We ran HSE06 on a nanosheet of MoWS<sub>2</sub>Se<sub>2</sub> and found that its calculated maximum gap around the Fermi energy is 2.246 eV and its calculated electronic gap between occupied and empty levels is 2.246 eV.
We ran rVV10 on a nanosheet of MgPSe<sub>3</sub> (space group R-3) (2 layers) and found that its calculated E<sub>g</sub> (direct) is 1.917 eV.
When the Zr<sub>Ti</sub> defect (site 2 of 3) in Sc-Ti-Co compound ScTi<sub>5</sub>Co<sub>6</sub> (space group C2/m) (1 in 10) is calculated with PBEsol (remark: doubtful: two programs disagree under PBEsol), the total spin magnetic moment of the cell is 6.871 μ_B.
We ran HSE06 on the neutral S<sub>Sn</sub> defect in lead tin sulfide PbSn<sub>4</sub>S<sub>5</sub> (space group I4) (30-atom cell) (remark: doubtful: the cells may differ in a second way, such as a distortion that only some of them made, so their differences needn't come from the stated change) and found that its calculated maximum gap around the Fermi energy is 0.637 eV and its calculated electronic gap between occupied and empty levels is 0.637 eV.
We ran PBEsol on the (010) face of cesium vanadium chloride CsVCl<sub>6</sub> (space group C2/m) (6.9 Å film) and found that its surface formation energy is 0.04 J m⁻².
When the (010) face of Ba-Mg-Ga compound BaMg<sub>5</sub>Ga<sub>2</sub> (space group Immm) (12.2 Å film) is calculated with PBEsol (remark: doubtful), the D(E) averaged from about 0.2 eV below to about 0.2 eV above E<sub>F</sub> is 0.467 states/eV per atom.
When the Ir-Ni-Cu-Ag compound IrNi<sub>6</sub>Cu<sub>2</sub>Ag<sub>3</sub> (space group Immm) is calculated with PBEsol, the D(E) averaged from about 0.4 eV below to about 0.4 eV above E<sub>F</sub> is 1.304 states/eV per atom, the spin polarization P close to the Fermi level is -22.70 %, the largest atomic spin magnetic moment is 0.369 μ_B and the mixing enthalpy with respect to Immm IrNi<sub>6</sub>Cu<sub>5</sub> and Immm IrNi<sub>6</sub>Ag<sub>5</sub> is 43.61 meV/atom.
We ran r2SCAN+SOC on the (110) surface of YIrGe (space group Pnma) (5.4 Å film) and found that its work function Φ is 3.63 eV.